formula  symmetry  case  functional  remark  common logarithm of the diffusion constant in m² s⁻¹ at 100 °C  common logarithm of the diffusion constant in m² s⁻¹ at 400 °C  common logarithm of the diffusion constant in m² s⁻¹ at 800 °C  activation energy for diffusion from the Arrhenius slope at 400 °C [eV]  base-10 logarithm of the Arrhenius prefactor for diffusion in m²/s at 400 °C
CuAl<sub>2</sub>  #140  P<sub>i</sub> diffusion, along the slowest direction, in the (001) plane  PBEsol + harmonic transition-state theory on rescaled r²SCAN geometries and vibrations  not checked against measurements; most of the impurity would be trapped at vacancies, so a measured diffusivity would be lower  -23.5  -15.7  -12.0  1.30  -5.9
TiAl<sub>3</sub>  #139  F<sub>i</sub> diffusion, slowest direction, parallel to [001]  PBEsol + harmonic transition-state theory on rescaled r²SCAN geometries and vibrations  not checked against measurements  -14.5  -10.9  -9.2  0.60  -6.4